HSE06 + SOC run on Al for Si in plane 2 (site 1, with 1 Ti and 4 Si as neighbours) at a contact of amorphous Ti0.50Si0.50 on Si, sample 7 finished: segregation energy from the bulk = -1.10 eV, shift of the electron barrier = 0.236 eV
HSE06 + SOC run on Sb for Si in plane 2 (site 1, with 4 Si as neighbours) at a contact of amorphous Ti0.50Si0.50 on Si, sample 15 finished: segregation energy from the bulk = -0.421 eV, shift of the electron barrier = -0.343 eV
r2SCAN (our DFT code, on VASP's structure) run on amorphous Ti0.50(Si,Ge)0.50 contact to Si0.5Ge0.5 with Se substituting for Si in the film (site 5 of sample 21, neighbours: 7 Ti, 1 Ge) finished: segregation energy from the bulk = -2.65 eV, shift of the electron barrier = 0.115 eV
HSE06 + SOC run on gallium replacing silicon at site 1 (surrounded by 2 Ge and 2 Si) in atomic layer 3 of sample 3 of an amorphous Ti0.50(Si,Ge)0.50 contact on Si0.5Ge0.5 finished: segregation energy from the bulk = -0.648 eV, shift of the electron barrier = 0.239 eV
PET-MAD (a learned potential, unrelaxed) run on sample 3 of the contact of amorphous Ti0.33Si0.67 on silicon with Si replaced by P at plane 3, site 1 (4 Si neighbours) finished: segregation energy from the bulk = -0.149 eV
PET-MAD (a learned potential, unrelaxed) run on B in a void of the film (site 1, with 1 Ti, 1 Ge and 2 Si as neighbours) at a contact of amorphous Ti0.50(Si,Ge)0.50 on Si0.5Ge0.5, sample 14 finished: segregation energy from the bulk = 0.94 eV
r2SCAN (VASP, relaxed, force limit: 0.01, spin orbit: False) run on tin replacing silicon at site 1 (surrounded by 1 Ge and 3 Si) in atomic layer 2 of sample 13 of an amorphous Ti0.50(Si,Ge)0.50 contact on Si0.5Ge0.5 finished: segregation energy from the bulk = 0.0358 eV, shift of the electron barrier = 0.00728 eV, volume added by the dopant = 7.21 Å³
PET-MAD (a learned potential, unrelaxed) run on S for Ge in plane 1 (site 3, with 2 Ti, 2 Ge and 2 Si as neighbours) at a contact of amorphous Ti0.50(Si,Ge)0.50 on Si0.5Ge0.5, sample 9 finished: segregation energy from the bulk = -1.10 eV
r2SCAN (VASP, relaxed, k points: 4) run on sample 6 of the contact of amorphous Ti0.50Si0.50 on silicon with Si replaced by Ga at plane 4, site 1 (4 Si neighbours) finished: segregation energy from the bulk = -0.395 eV, shift of the electron barrier = 0.654 eV, volume added by the dopant = 2.25 Å³
r2SCAN (VASP, relaxed) run on sample 2 of the contact of amorphous Co0.50Si0.50 on silicon with Si replaced by As at plane 3, site 1 (4 Si neighbours) finished: segregation energy from the bulk = -0.813 eV, shift of the electron barrier = -0.589 eV, volume added by the dopant = 1.94 Å³
HSE06 + SOC run on In for Ge in plane 4 (site 3, with 3 Ge and 1 Si as neighbours) at a contact of amorphous Ti0.50(Si,Ge)0.50 on Si0.5Ge0.5, sample 3 finished: segregation energy from the bulk = -0.237 eV, shift of the electron barrier = 0.398 eV
r2SCAN (VASP, relaxed) run on sample 10 of the contact of amorphous Ti0.50Si0.50 on silicon with Si replaced by B at plane 2, site 2 (4 Si neighbours) finished: segregation energy from the bulk = -0.382 eV, shift of the electron barrier = 0.350 eV, volume added by the dopant = -11.5 Å³
HSE06 + SOC run on In for Si in plane 1 (site 1, with 1 Ti and 4 Si as neighbours) at a contact of amorphous Ti0.50Si0.50 on Si, sample 10 finished: segregation energy from the bulk = -1.02 eV, shift of the electron barrier = 0.0749 eV
HSE06 (VASP, unrelaxed) run on tin impurity in a cavity of the amorphous Ti0.50Si0.50 overlayer at its contact with the silicon substrate (site 1, neighbouring 1 Ti and 8 Si, sample 1) finished: segregation energy from the bulk = 2.57 eV, shift of the electron barrier = -0.0447 eV
PET-MAD (a learned potential, unrelaxed) run on Se in a void of the film (site 1, with 4 Ti and 5 Si as neighbours) at a contact of amorphous Ti0.50Si0.50 on Si, sample 3 finished: segregation energy from the bulk = 4.18 eV
r2SCAN (VASP, relaxed) run on As_Ge at the a-Ti0.50(Si,Ge)0.50/Si0.5Ge0.5 contact (plane 2, site 3, 1 Ge + 3 Si neighbours, sample 11) finished: segregation energy from the bulk = -0.597 eV, shift of the electron barrier = -0.674 eV, volume added by the dopant = 0.414 Å³